First-principles data

According to r2SCAN+rVV10, Na3CeTh2Te6 [C2/m] has an occupation n_5s per Te atom of 1.7, a barycentre of the filled part of the Te 5s band referenced to the Fermi energy of -11.88 eV, an occupation n_5p per Te atom of 4.6 and a barycentre of the filled part of the Te 5p band referenced to the Fermi energy of -3.51 eV.
At the r2SCAN+rVV10 level, CaCO3·6H2O [C2/c] shows an electric field gradient Vzz at Ca of 2.39 ×10²¹ V/m², an EFG asymmetry parameter η at the Ca site of 0.10, a Ca quadrupolar coupling magnitude of 2.36 MHz, a highest zero-field quadrupole resonance frequency of the Ca nuclei of 0.504 MHz, an electric field gradient Vzz at C of 3.00 ×10²¹ V/m² and an EFG asymmetry parameter η at the C site of 0.05.
At the DFT (r2SCAN) level, Ti8WBi2 [C2/m] shows a density of states at the Fermi level of 0.49 per eV per atom.
At the DFT (r2SCAN) level, ordered Mg0.5Zn1.5Ag [C2/m] shows a shortest Zn–Zn distance of 2.68 Å, a nearest-neighbour Ag–Zn distance of 2.70 Å and a nearest-neighbour Mg–Ag distance of 2.76 Å.
According to DFT (r2SCAN), Fe3Ni6Ir [P2_1/m] has an intraband plasma frequency of 3.74 eV, a square root of the mean-square Fermi velocity of 2.95 ×10⁵ m/s, a ρλ of 16.0 ×10⁻¹⁶ Ω m², a lowest plasma frequency ωp of 3.50 eV, a Drude plasma energy (maximum over directions) of 4.00 eV and a ρλ along the most favorable axis of 13.1 ×10⁻¹⁶ Ω m².
At the r2SCAN+U level, NiSbO(PO4)2 [Pnma] shows an electric field gradient Vzz at Ni of -4.03 ×10²¹ V/m², an EFG asymmetry parameter η at the Ni site of 0.44, a Ni quadrupolar coupling magnitude of 15.8 MHz, a highest zero-field quadrupole resonance frequency of the Ni nuclei of 8.15 MHz, an electric field gradient Vzz at Sb of -13.1 ×10²¹ V/m² and an EFG asymmetry parameter η at the Sb site of 0.20.
At the DFT (r2SCAN) level, Cs2K2NaReO6 [C2/m] shows an occupation n_5p per Cs atom of 5.9, a VBM-referenced center of mass of the occupied Cs 5p partial DOS of -7.62 eV, an occupation n_3p per K atom of 6.0, a VBM-referenced center of mass of the occupied K 3p partial DOS of -12.34 eV, an occupation n_5d per Re atom of 3.8 and a VBM-referenced center of mass of the occupied Re 5d partial DOS of -4.19 eV.
At the r2SCAN+rVV10 shifted to the HSE06 gap level, C8H9CuN5O3S [P-1] shows a long-wavelength refractive index of 1.97, a high-frequency dielectric constant ε∞ of 3.90, an optical constant n at 589 nm of 2.13, a birefringence in the long-wavelength limit of 0.603, a Δn at 589 nm of 0.804 and a direct-transition absorption onset at α = 1 × 10⁴ cm⁻¹ of 2.65 eV.